First-principles data

- one Ga atom on a perfect GaSe monolayer without a substrate, where it lands, in a periodic sheet of 64 atoms: HSE06+rVV10 on r2SCAN+rVV10 geometries highest occupied molecular orbital (HOMO) energy with respect to the vacuum on the atom's side of the sheet -3.82 eV, lowest unoccupied molecular orbital (LUMO) energy with respect to the vacuum on the atom's side of the sheet -3.29 eV
- reaction of Al(C2H5)3 with HI to form Al(C2H5)2I and C2H6 in the gas phase: ωB97X-D3(BJ) ΔS‡(298 K, 1 bar) relative to separated reactants on the singlet surface -150.3 J/(mol K), vibrational zero-point component of Δ‡H on the singlet PES referenced to the separated reactants 4.4 kJ/mol
- a free-standing (110) film of 4 cation layers cut from rutile (P42/mnm) TiO2, 2×1 cell, with 2 × (O replaced by NH) on each face per 38 Å² cell: r2SCAN+rVV10 (remark: not checked against measurements) mean bond length in cation plane 1 from each surface, averaged over both sides 1.938 Å, mean bond length in cation plane 2 from each surface, averaged over both sides 1.955 Å
- amorphous Al2O3 with 7.2 F per nm², reaction Al* + F* + Hhfac(g) → Al(hfac)* + HF(g) at a top Al atom (originally bonded to 2 O and 2 F), 1.11 nm² cell: ωB97M-V//r2SCAN+rVV10 (remark: not checked against measurements; one patch of a glass that a learned potential made; the surface is metastable, as it has a lower form) ligand-uptake reaction energy -0.66 eV
- clean cobalt (0001) surface, reaction [C2H5O]* + Ru(EtCp)2 → EtCp* + [C2H5O]Ru(EtCp) (Ru(EtCp)2 = bis(ethylcyclopentadienyl)ruthenium) at a full inhibitor layer of ethanol (bound by EtOH → C2H5O* + ½ H2; 5.4 per nm²), less one molecule per cell,, 1.47 nm² cell: rev-vdW-DF2//r2SCAN+rVV10 (remark: not checked against measurements; a lower path may exist; from a constrained structure, not a true saddle; the reference layer relaxed to a lower form) transition-state energy referenced to the reactants at infinite separation 3.49 eV, reaction barrier from the adsorbed state 3.96 eV
- Rh(CH2CHCHCH)Cp adsorbed on Rh(111): rev-vdW-DF2 (remark: this method missed its lab check) reaction energy of formation from solid rhodium, gaseous CH4 and gaseous H2 7.92 eV
- non-crystalline In–Ga–Zn oxide with [In]:[Ga]:[Zn] = 5:1:3, O atom (bonded to 1 In, 1 Ga and 2 Zn; 2.59 Å from the defect) at an O vacancy holding one H (charge -1; as H on metal; the missing O was bonded to 1 Ga and 2 Zn; nearest metals In at 1.6 Å, In at 1.8 Å, Zn at 1.9 Å, Zn at 3.5 Å and In at 3.6 Å): r2SCAN (remark: such values missed their lab check; a learned potential made the glass; it may ionize in a larger cell; metals trap two of the electrons, and in HSE06 such forms are almost never as stable as charge +1) ¹⁷O quadrupole coupling C_Q (eQV_zz/h) -2.02 MHz, η (EFG) 0.57
- O at the coincidence-site interface formed by Rh(111) and wurtzite-type AlN(000-1) with N termination, most stable interstitial site, one solute atom per 0.75 nm², matched at 4:3 surface cells, rotated by 30°, AlN strained by -0.1% and -0.1%: r2SCAN (remark: not checked against measurements; an idealized interface, with no sites tried inside the AlN) E_seg relative to an interstitial site in bulk Rh (negative if bound) -0.59 eV